Ta$_2$MnFe intermetallic (Fm-3m) by DFT (PBEsol) -> magnetic moment per atom 0.20 μB per atom
Mn$_5$ZnGa$_2$ intermetallic (I4/mmm) by DFT (PBEsol) (remark: doubtful) -> magnetic moment per atom 0.81 μB per atom
Pd$_3$Ni$_2$ intermetallic (C2/c), (110) surface, d$_{slab}$ = 8.2 Å by r2SCAN meta-GGA -> magnetic moment per atom 0.56 μB per atom
Pt$_2$NiAg intermetallic (R-3m), (11-20) surface, d$_{slab}$ = 4.1 Å by DFT (PBEsol) -> magnetic moment per atom 0.47 μB per atom